Simulation summary

rev-vdW-DF2 predicts that the reaction Ru(cod)(CO)3* → Ru(CO)3* + cod* on Ru(0001) (cod: 1,5-cyclooctadiene) (remark: this method missed its lab check; a ligand is bound by another atom than usual) has a forward activation barrier from the adsorbed reactant of 2.20 eV.